Simulation summary

G₀W₀@r2SCAN gives Ta2V3Si in P63/mmc a hot-electron lifetime at 2 eV (G0W0) of 7.6 fs, an electron IMFP at 2 eV (G0W0) of 1.7 nm, an electron IMFP at 5 eV (G0W0) of 0.4 nm, a quasihole lifetime at 2 eV from one-shot GW of 3.0 fs and a G0W0 hole inelastic mean free path at 2 eV of 0.58 nm.
G₀W₀@r2SCAN predicts that Hf3Zr2N4 in C2/m has a hot-electron lifetime at 2 eV (G0W0) of 6.8 fs, an electron IMFP at 2 eV (G0W0) of 3.1 nm, an electron IMFP at 5 eV (G0W0) of 0.6 nm, a quasihole lifetime at 2 eV from one-shot GW of 4.2 fs and a G0W0 hole inelastic mean free path at 2 eV of 1.2 nm.
G₀W₀@r2SCAN gives L10 TiGa in P4/mmm a hot-electron lifetime at 2 eV (G0W0) of 4.2 fs, an electron IMFP at 2 eV (G0W0) of 1.5 nm, an electron IMFP at 5 eV (G0W0) of 0.84 nm, a quasihole lifetime at 2 eV from one-shot GW of 5.3 fs and a G0W0 hole inelastic mean free path at 2 eV of 2.7 nm.
G₀W₀@r2SCAN gives half-Heusler MgAgSb a hot-electron lifetime at 2 eV (G0W0) of 11.0 fs, an electron IMFP at 2 eV (G0W0) of 9.2 nm, an electron IMFP at 5 eV (G0W0) of 3.0 nm, a quasihole lifetime at 2 eV from one-shot GW of 9.7 fs and a G0W0 hole inelastic mean free path at 2 eV of 8.3 nm.
G₀W₀@r2SCAN predicts that La5IrS4 in I4/m has a hot-electron lifetime at 2 eV (G0W0) of 6.7 fs, an electron IMFP at 2 eV (G0W0) of 0.3 nm, an electron IMFP at 5 eV (G0W0) of 0.4 nm, a quasihole lifetime at 2 eV from one-shot GW of 7.2 fs and a G0W0 hole inelastic mean free path at 2 eV of 1.52 nm.
G₀W₀@r2SCAN predicts that Ti3PdAl4 in P4/mmm has a hot-electron lifetime at 2 eV (G0W0) of 4.3 fs, an electron IMFP at 2 eV (G0W0) of 1.3 nm, an electron IMFP at 5 eV (G0W0) of 0.7 nm, a quasihole lifetime at 2 eV from one-shot GW of 4.5 fs and a G0W0 hole inelastic mean free path at 2 eV of 1.86 nm.
G₀W₀@r2SCAN predicts that Rh4In3Ga in Im-3m has a hot-electron lifetime at 2 eV (G0W0) of 7.1 fs, an electron IMFP at 2 eV (G0W0) of 7.6 nm, an electron IMFP at 5 eV (G0W0) of 2.89 nm, a quasihole lifetime at 2 eV from one-shot GW of 6.2 fs and a G0W0 hole inelastic mean free path at 2 eV of 1.8 nm.
G₀W₀@r2SCAN predicts that D023 ZrAl3 in I4/mmm has a hot-electron lifetime at 2 eV (G0W0) of 13.2 fs, an electron IMFP at 2 eV (G0W0) of 6.9 nm, an electron IMFP at 5 eV (G0W0) of 1.1 nm, a quasihole lifetime at 2 eV from one-shot GW of 11.0 fs and a G0W0 hole inelastic mean free path at 2 eV of 5.5 nm.